Simulation summary

tetragonal Cu$_{8}$GeSi$_{3}$ (I4mm) was studied in HSE06 hybrid DFT (remark: doubtful: it includes the strain energy of another functional's geometry), where its ΔH$_{mix}$ relative to Cu$_{2}$Ge (P4/nmm) and Cu$_{2}$Si (P4/nmm) equals 3.848 meV per atom.